Computed values

Compound	Symmetry	Case	experimental value	Functional	Remark	Result
Bi	C2/m	-	-	GGA-PBE	-	mean density of states in a window of roughly ±0.4 eV centred on E_F 0.560 states/eV per atom
cubic perovskite SrFeO3	-	(001)-layered antiferromagnetic order	SrFeO3 (perovskite, Pm-3m): ordered moment = 2.7 μB (for Fe, 77 K, helical spin structure)	GGA-PBEsol	-	mean density of states in a window of roughly ±0.4 eV centred on E_F 0.275 states/eV per atom; highest spin moment of any atom 2.855 μ_B; relative energy vs. the run started from ferromagnetic order 81.28 meV per Fe atom
Hf6C5N	C2/m, #12	-	-	r²SCAN	-	mean density of states in a window of roughly ±0.4 eV centred on E_F 0.133 states/eV per atom
SnTe2	Fd-3m, #227	-	-	GGA-PBEsol	-	mean density of states in a window of roughly ±0.4 eV centred on E_F 0.651 states/eV per atom
CoPt2Ni3Si6	P4mm, #99	+0.5% isotropic strain within the (001) plane	-	GGA-PBEsol	-	mean density of states in a window of roughly ±0.4 eV centred on E_F 0.298 states/eV per atom; energy relative to the unstrained structure 0.608 meV/atom; average in-plane stress (tensile positive) 1.621 GPa
W3C	Pnma, #62	-1.6% isotropic strain within the (010) plane	-	r²SCAN	-	mean density of states in a window of roughly ±0.4 eV centred on E_F 0.402 states/eV per atom; energy relative to the unstrained structure 13.09 meV/atom; average in-plane stress (tensile positive) -9.912 GPa
Ni5Co3Al8	Pmmm, #47	cell parameters taken from Ru5Co3Al8	-	GGA-PBEsol	-	mean density of states in a window of roughly ±0.4 eV centred on E_F 0.528 states/eV per atom; spin polarization P close to the Fermi level -0.06 %; highest spin moment of any atom 0.624 μ_B
In4Sb2STe8	C2/m, #12	-	-	rVV10	doubtful	mean density of states in a window of roughly ±0.4 eV centred on E_F 0.251 states/eV per atom
Ag3NO4	P-43n	-	-	GGA-PBE	doubtful	mean density of states in a window of roughly ±0.4 eV centred on E_F 0.063 states/eV per atom
KCo2In9	P6/mmm, #191	-	-	optB88-vdW	-	mean density of states in a window of roughly ±0.4 eV centred on E_F 0.389 states/eV per atom
WPtSe4	Pmn21	on the lattice of WSnSe4	-	rev-vdW-DF2	-	mean density of states in a window of roughly ±0.4 eV centred on E_F 0.553 states/eV per atom
PbSi2C2Sn	P3m1, #156	uniaxial [0001] strain of -3.6%, laterally clamped	-	rSCAN	-	mean density of states in a window of roughly ±0.4 eV centred on E_F 0.235 states/eV per atom
WTiS2Se2	P3m1, #156	-	-	optB88-vdW	-	mean density of states in a window of roughly ±0.4 eV centred on E_F 0.283 states/eV per atom
Sn4SSeTe6	Pm, #6	-	-	r2SCAN+rVV10	doubtful: the cells may differ in a second way, such as a distortion that only some of them made, so their differences needn't come from the stated change	mean density of states in a window of roughly ±0.4 eV centred on E_F 0.359 states/eV per atom
Nb4InC3	P63/mmc, #194	-	-	GGA-PBEsol	-	mean density of states in a window of roughly ±0.4 eV centred on E_F 0.272 states/eV per atom
Zr3VTi4Si8	Pmm2, #25	-	-	revPBE	-	mean density of states in a window of roughly ±0.4 eV centred on E_F 0.596 states/eV per atom
spinel LiTi2O4	Fd-3m, #227	+3% isotropic strain within the (001) plane	-	GFN1-xTB (tight binding)	-	mean density of states in a window of roughly ±0.4 eV centred on E_F 0.516 states/eV per atom; energy relative to the unstrained structure 6.215 meV/atom; average in-plane stress (tensile positive) 3.679 GPa
TaAl12	Im-3, #204	-	-	revTPSS	-	mean density of states in a window of roughly ±0.4 eV centred on E_F 0.457 states/eV per atom
VO2(R)	-	(101)-layered antiferromagnetic order	-	GGA-PBE	-	mean density of states in a window of roughly ±0.4 eV centred on E_F 0.780 states/eV per atom; highest spin moment of any atom 0.533 μ_B; total energy referenced to the ferromagnetically initialised calculation 97.70 meV per V atom
Si6C5Ge	P3m1, #156	P = 4.5 GPa	-	GFN1-xTB (tight binding)	-	mean density of states in a window of roughly ±0.4 eV centred on E_F 0.182 states/eV per atom
In2Al4N5Sb	P3m1	at 3 GPa	-	rev-vdW-DF2	-	mean density of states in a window of roughly ±0.4 eV centred on E_F 0.113 states/eV per atom
Fe2PSe5	Imma	-	-	r²SCAN	doubtful: the cell isn't fully relaxed	mean density of states in a window of roughly ±0.4 eV centred on E_F 0.628 states/eV per atom; highest spin moment of any atom 3.493 μ_B
TaNbMo2S8	Pm	-2.4% uniaxial strain along [010]	-	rVV10	-	mean density of states in a window of roughly ±0.4 eV centred on E_F 0.527 states/eV per atom; energy relative to the unstrained structure 6.552 meV/atom; axial stress under uniaxial loading (tensile positive) -4.676 GPa
HfV3O8	Pmm2, #25	-	-	GGA-PBE	-	mean density of states in a window of roughly ±0.4 eV centred on E_F 0.410 states/eV per atom; spin polarization P close to the Fermi level 95.38 %; highest spin moment of any atom 1.236 μ_B
ReMoSe4	P21/m, #11	-	-	rev-vdW-DF2	-	mean density of states in a window of roughly ±0.4 eV centred on E_F 0.342 states/eV per atom
Sn7Si5	P3m1, #156	P = 0.5 GPa	-	r²SCAN	-	mean density of states in a window of roughly ±0.4 eV centred on E_F 0.157 states/eV per atom
Ru3Cu2NiAl6	Cmmm, #65	ε_[010] = -2.4%, uniaxial	-	GGA-PBEsol	-	mean density of states in a window of roughly ±0.4 eV centred on E_F 0.313 states/eV per atom; energy relative to the unstrained structure 6.949 meV/atom; axial stress under uniaxial loading (tensile positive) -7.118 GPa
NbNiSi2	Pmm2, #25	-	-	GGA-PBE	-	mean density of states in a window of roughly ±0.4 eV centred on E_F 0.446 states/eV per atom
Hf5TiC2N4	P-3m1	-	-	PW91	-	mean density of states in a window of roughly ±0.4 eV centred on E_F 0.269 states/eV per atom
Co5Ni3SiGe3	P3m1	-	-	LDA	-	mean density of states in a window of roughly ±0.4 eV centred on E_F 0.850 states/eV per atom; highest spin moment of any atom 0.014 μ_B
K3W4O12	Im-3m, #229	P = 12 GPa	-	GGA-PBEsol	doubtful	mean density of states in a window of roughly ±0.4 eV centred on E_F 0.162 states/eV per atom
TaMoS4	P-3m1	-	-	optB88-vdW	doubtful	mean density of states in a window of roughly ±0.4 eV centred on E_F 0.323 states/eV per atom